Crystal & Symmetry & Case & Method & Remark & Result \\
\hline
Au$_{4}$Zr & I4/m & under biaxial strain of +1% in the (001) plane & DFT (LDA) & - & density of states within about 0.2 eV of the Fermi energy 0.381 states/eV per atom \\
MnVZr$_{2}$Ge$_{2}$ & P$\bar{4}$m2 & - & DFT (r2SCAN) & doubtful & density of states within about 0.2 eV of the Fermi energy 0.395 states/eV per atom; DOS spin polarization near E$_{F}$ -6.82 %; G$_{Hill}$ 75.38 GPa; polycrystalline Young's modulus (Hill) 188.5 GPa; elastic stiffness coefficient c$_{11}$ 182.8 GPa; elastic stiffness coefficient c$_{12}$ 121.3 GPa \\
SnLa$_{4}$Se$_{3}$ & I4/mmm & uniaxially strained by -1.5% along [110] & DFT (r2SCAN) & - & density of states within about 0.2 eV of the Fermi energy 0.425 states/eV per atom; energy relative to the unstrained structure 1.597 meV/atom; longitudinal stress in uniaxial tension (+) or compression (−) -1.113 GPa \\
In5AsSb4 & R3m & - & r²SCAN+rVV10 & - & density of states within about 0.2 eV of the Fermi energy 0.036 states/eV per atom \\
Ir$_{2}$PtCoSi$_{5}$ & P3m1 & - & vdW-DF-cx & - & density of states within about 0.2 eV of the Fermi energy 0.446 states/eV per atom \\
CuAl2-type dimolybdenum boride & - & under biaxial strain of +3% in the (100) plane & LAK & - & density of states within about 0.2 eV of the Fermi energy 0.564 states/eV per atom \\
Ta3Cu2 & I4/mmm & - & DFT (r2SCAN) & - & density of states within about 0.2 eV of the Fermi energy 0.526 states/eV per atom \\
PtNi3Si2 & P-6m2 & at 1.5 GPa & HSE12 & - & density of states within about 0.2 eV of the Fermi energy 0.285 states/eV per atom \\
SnNiCa & P4/nmm & uniaxially strained by +2% along [001] & TPSS & - & density of states within about 0.2 eV of the Fermi energy 0.722 states/eV per atom \\
PtTi$_{2}$Zr & Ama2 & - & hybrid DFT (HSE06) & - & density of states within about 0.2 eV of the Fermi energy 0.842 states/eV per atom \\
CrMo$_{8}$ & I4/mmm & under biaxial strain of +1% in the (001) plane & DFT (r2SCAN) & - & density of states within about 0.2 eV of the Fermi energy 0.581 states/eV per atom; energy relative to the unstrained structure 5.311 meV/atom; average of the two in-plane principal stresses (tension taken as positive) 5.340 GPa \\
MoTiHfS$_{6}$ & R3 & - & r²SCAN+rVV10 & - & density of states within about 0.2 eV of the Fermi energy 0.316 states/eV per atom; DOS spin polarization near E$_{F}$ 97.28 %; largest on-site spin moment 1.401 Bohr magnetons \\